Simulation summary

Ti4NbN5 in R-3m, neutral Ti-on-Nb antisite, 40-atom cell | PBEsol | electronic density of states near the Fermi level (within about 0.4 eV): 0.419 states/eV per atom
CuZnS2 in P3m1, #156, under +2% of biaxial strain in the (0001) plane | r2SCAN | electronic density of states near the Fermi level (within about 0.4 eV): 0.501 states/eV per atom
ZrTa2C3 in P-3m1, #164, Ti_Ta, 1 in 8 | PBE | electronic density of states near the Fermi level (within about 0.4 eV): 0.280 states/eV per atom
VMo3N4 in P-3m1, #164 | PW91 | electronic density of states near the Fermi level (within about 0.4 eV): 0.441 states/eV per atom
Co3RuSi4 in R3, #146, Ge_Si (next to 6 Co, 1 Ru and 6 Si), 1 in 16 | PBEsol | electronic density of states near the Fermi level (within about 0.4 eV): 0.518 states/eV per atom | degree of spin polarisation around EF: -23.54 % | net spin magnetic moment per cell: 3.386 μB | maximum local spin moment: 0.279 μB
W2MoGe2Si4 in Fmm2 | r2SCAN | electronic density of states near the Fermi level (within about 0.4 eV): 0.129 states/eV per atom
Hf2SSe2Te in P3m1, #156, under +1.2% of biaxial strain in the (0001) plane (on the ordered crystal's own axes) | PBE | electronic density of states near the Fermi level (within about 0.4 eV): 0.159 states/eV per atom
ZnSnAs2 in R3m, #160 | LDA | electronic density of states near the Fermi level (within about 0.4 eV): 0.121 states/eV per atom
Co3Ni2Si10 in C2/m, neutral Si vacancy (site 3 of 5), 45-atom cell | LDA | electronic density of states near the Fermi level (within about 0.4 eV): 0.299 states/eV per atom
Ta2Se3S in P3m1 | LDA (VWN) | electronic density of states near the Fermi level (within about 0.4 eV): 0.475 states/eV per atom
TaWS4 in P-6m2, #187, neutral V_Ta, 24-atom cell | PBE | electronic density of states near the Fermi level (within about 0.4 eV): 0.275 states/eV per atom
CuPt-ordered In2AsSb in R3m, Te substituting for Sb, 1 in 7 | r2SCAN | electronic density of states near the Fermi level (within about 0.4 eV): 0.136 states/eV per atom
ordered CdS0.5Se0.5 in P4/mmm, #123, As_S, 25% As | MS2 (remark: doubtful) | electronic density of states near the Fermi level (within about 0.4 eV): 0.273 states/eV per atom
Be2YTaSi2 in P-3m1, #164, Lu_Y, 1 in 4 | PW91 | electronic density of states near the Fermi level (within about 0.4 eV): 0.213 states/eV per atom
ordered Sn0.1Ge0.7Si0.2 in Cm, #8, B_Ge (site 4 of 7), 1 in 21 | GFN1-xTB (tight binding) | electronic density of states near the Fermi level (within about 0.4 eV): 0.136 states/eV per atom
Pt3TeSe5 in P3m1, #156, Sb_Se (site 2 of 5), 1 in 20 | r2SCAN+rVV10 | electronic density of states near the Fermi level (within about 0.4 eV): 0.269 states/eV per atom